DFT results

wurtzite ZnO alloyed with Mg at 16.7% of the cation sites, (0001) film at +3% biaxial strain, one quasi-random Zn40Mg8O48 cell, lowest unconstrained path found for polarization reversal in 48 formula units by r2SCAN+rVV10 -> volume per cation site at the transition state 23.89 Å³, c/a ratio at the saddle point 1.496, calculated band gap (at the transition state) 1.67 eV
cluster of 3 tungsten atoms on the (101) face of α-cristobalite SiO2 bearing 4.9 NH2 groups per square nanometer, lowest form found, unreacted with the surface by DFT-PBEsol (remark: the same calculation in r2SCAN+rVV10 missed its lab check; may include a change of the surface itself; rests on an intact structure that is metastable against reacting with the surface; the surface is metastable, as it has a lower form) -> average adatom–adatom binding energy per atom of the cluster, isolated-adatom reference (positive = attractive) 3.28 eV, adatom detachment energy (one atom, final state an isolated adatom) 4.90 eV
the gas-phase dissociation Ru(EtCp)Et → RuEt + EtCp by PBE0-D3(BJ)//ωB97X-D3(BJ) (remark: not checked against measurements; a species has a lower, rearranged form) -> ΔE_diss(0 K) 4.08 eV
the reaction CH4* → CH3* + H* on Mo/N-terminated β-Mo2N(001) by rev-vdW-DF2 (remark: this method missed its lab check) -> Ea from the adsorbed reactant 0.75 eV, transition-state energy referenced to the vapour-phase reactant 0.54 eV
Sb-doped stepped Mo(321) (one dopant atom on the Mo site 4.0 Å below the surface) by RPBE on rescaled rev-vdW-DF2 geometries (remark: the same calculation in rev-vdW-DF2 missed its lab check on pure metals) -> ΔE for host + SbH3(g) → host with Sb in place of one Mo + 3/2 H2(g) + Mo(s) -0.08 eV
polar orthorhombic ZrO2 (space group Pca2_1) with 6.25% of the cations replaced by Sc and 6.25% by Nb, stress-free, one quasi-random Zr28Sc2Nb2O64 cell, uniform polarization reversal through the tetragonal structure by HSE06 on r2SCAN+rVV10 geometries (remark: not checked against measurements) -> polarization switching barrier 37.9 meV per formula unit
rocksalt MgO, Co at the Mg position (Co_Mg), in its lowest form at each charge by HSEsol (remark: not checked against measurements) -> V_rel (q = -1, EF = VBM) 2.9 Å³, relaxation volume for q = -1, EF at the CBM -7.2 Å³
a-InGaZnO4 (cooling rate 270 K/ps), O atom (neighbours Zn at 1.91 Å (which has 3 O), Zn at 1.93 Å (4 O), Zn at 2.07 Å (4 O), In at 2.24 Å (5 O); 2.7 Å from the defect) at an O vacancy (charge +1; the missing O was bonded to 2 In, 1 Ga and 1 Zn; nearest metals Ga at 1.9 Å, Zn at 2.0 Å, In at 2.2 Å, In at 2.3 Å and Ga at 3.7 Å) by DFT-r2SCAN (remark: a learned potential made the glass; it may ionize in a larger cell; this form is never the stable one in HSE06) -> l = 0 component of the spin population in the atom's PAW augmentation sphere 0.007 electrons, atomic p spin population (PAW sphere) 0.023 electrons
tetragonal (P42/nmc) HfO2 with Si on 6.25% of the cation sites, the dopants occupying adjacent cation planes in turn, normal to the c axis of the polar phase, stress-free, Hf30Si2O64 cell by DFT (LDA) (remark: the same calculation in r2SCAN+rVV10 missed its lab check; the tetragonal cell is distorted, and is tetragonal only on average) -> relative energy with respect to the ferroelectric Pca2_1 phase -15.1 meV per formula unit
cubic GaAs, Cu interstitial (Cu_i), charge +1 by DFT-r2SCAN -> distance between Cu and its 3 nearest As neighbours 2.41 Å, distance between Cu and its 3 nearest Ga neighbours 2.52 Å
the aqueous half-reaction [RuO(H2O)5]²⁺ + e⁻ ⇌ [Ru(OH)2(H2O)4]⁺ by ωB97M-V/C-PCM//B3LYP-D4 with no outer waters and a literature proton hydration energy (remark: the same calculation in ωB97M-V/SMD missed its lab check) -> standard electrode potential relative to the standard hydrogen electrode (SHE) 1.68 V
dangling bond on a germanium atom with two Ge and one O nearest neighbors, in the vicinity of the HfO2/Ge(001) interface, 0.4 Å into the Ge from interface 2, the lower (001) face of Ge against HfO2, total charge +1, reaction: Ge-H + H on an anion → bare Ge + H2 by HISS (remark: one path at one site in one model; the bonds that change differ from those named; may include a change elsewhere in the stack; the end differs between HSE06 and r2SCAN; not checked against measurements) -> reverse barrier 0.34 eV, total-energy change from initial to final state 2.28 eV
gas-phase ion-pair formation e⁻ + WF5(OSiMe3) → WF5⁻ + OSiMe3⁺ (rearranged) + e⁻ by r2SCAN-D4//ωB97X-D3(BJ) (remark: not checked against measurements) -> minimum energy thermochemically required for the reaction at 0 K 8.89 eV
4H-SiC(0001), with one H on each top Si atom, Mo(CO)6 adsorbed, 0.98 nm² cell by HSE06-D3(BJ)//r2SCAN+rVV10 (remark: not checked against measurements; on the hexagonally stacked one of this polytype's two terraces) -> molecular E_ads, negative for exothermic adsorption -0.43 eV
bare Rh(111) slab, C atom (bonded to H, 2 C and Ru, and to Rh of the surface) of intact adsorbed Ru(EtCp)2, coverage 1.01 per nm² by PBEsol ΔSCF on r2SCAN+rVV10 geometries (remark: not checked against measurements; partly dissociated, with a bond stretched by over 18%) -> C 1s BE shift from Ru(EtCp)2 vapor (reference atom: C bonded to H, 2 C and Ru, with heavy neighbors at 1.43, 1.43 and 2.18 Å), with the work function of the surface before adsorption added -0.08 eV
HfZrO4 (Pc), Cu on Hf's site, polar orthorhombic phase, Hf and Zr in alternate (001) planes, charge -1, spin 1, about C1 symmetry, nucleus: Cu with 5 O at 1.93 to 2.09 Å, part of the defect and with the most spin by r2SCAN on HSE06 geometries (remark: not checked against measurements) -> CQ(⁶³Cu) -15.6 MHz